First-principles data

## wurtzite AlN (space group #186), Be-Si pair (Be_Al–Si_Al), charge +1, spin 1/2, about Cs symmetry, nucleus: Be with 3 N at 1.70 to 1.78 Å, part of the defect, 2.59 Å from the atom with the most spin
r2SCAN on HSE06 geometries results
isotropic ⁹Be hyperfine coupling a: 2.11 MHz
axial ⁹Be hyperfine coupling b (A∥ = a + 2b): -0.55 MHz
quadrupole coupling eQVzz/h of ⁹Be: 1.95 MHz
net spin on the atom (in its Voronoi cell): 0.007 electrons

## hexagonal BN, Be-C pair (Be_B–C_B), at the measured lattice, charge -1, spin 1/2, about Cs symmetry, nucleus: Be with 3 N at 1.55 to 1.56 Å, part of the defect, 2.53 Å from the atom with the most spin
r2SCAN on HSE06 geometries results
isotropic ⁹Be hyperfine coupling a: -0.21 MHz
axial ⁹Be hyperfine coupling b (A∥ = a + 2b): -0.22 MHz
quadrupole coupling eQVzz/h of ⁹Be: 2.28 MHz
net spin on the atom (in its Voronoi cell): 0.012 electrons

## 4H-SiC, Be-P pair (Be_Si–P_C), 4H polytype, charge 0, spin 1/2, on the hexagonal site of Si and the quasi-cubic site of C, about C1 symmetry, nucleus: Be with 3 C at 1.81 to 1.85 Å and 1 P at 2.12 Å, part of the defect, 2.12 Å from the atom with the most spin
PBEsol on HSE06 geometries results
isotropic ⁹Be hyperfine coupling a: -5.64 MHz
axial ⁹Be hyperfine coupling b (A∥ = a + 2b): -0.71 MHz
quadrupole coupling eQVzz/h of ⁹Be: 1.23 MHz
net spin on the atom (in its Voronoi cell): 0.050 electrons

## C (space group Fd-3m), Be on C's site next to interstitial H, charge 0, spin 1/2, about Cs symmetry, nucleus: Be with 1 H at 1.25 Å and 4 C at 1.58 to 1.87 Å, part of the defect, 1.8 Å from the atom with the most spin
PBEsol on HSE06 geometries results
remark: probably depends on the cell's size
isotropic ⁹Be hyperfine coupling a: -2.82 MHz
axial ⁹Be hyperfine coupling b (A∥ = a + 2b): -2.01 MHz
quadrupole coupling eQVzz/h of ⁹Be: -2.27 MHz
net spin on the atom (in its Voronoi cell): 0.061 electrons

## monoclinic ZrO2 (space group #14), Be atom occupying a Zr lattice site, charge -1, spin 1/2, about C1 symmetry, nucleus: Be with 3 O at 1.53 to 1.57 Å and 1 Zr at 2.61 Å, part of the defect, 3.27 Å from the atom with the most spin
PBEsol on HSE06 geometries results
remark: this charge is never the stable one
isotropic ⁹Be hyperfine coupling a: 0.07 MHz
axial ⁹Be hyperfine coupling b (A∥ = a + 2b): -0.21 MHz
quadrupole coupling eQVzz/h of ⁹Be: 1.95 MHz
net spin on the atom (in its Voronoi cell): 0.000 electrons

## zinc-blende GaAs (space group F-43m), Be on Ga's site next to O on As's site, charge -1, spin 1/2, about Cs symmetry, nucleus: Be with 1 O at 1.62 Å and 3 As at 2.32 to 2.47 Å, part of the defect, 3.75 Å from the atom with the most spin
PBEsol on HSE06 geometries results
remark: this charge is never the stable one
isotropic ⁹Be hyperfine coupling a: 0.03 MHz
axial ⁹Be hyperfine coupling b (A∥ = a + 2b): -0.24 MHz
quadrupole coupling eQVzz/h of ⁹Be: -0.91 MHz
net spin on the atom (in its Voronoi cell): 0.013 electrons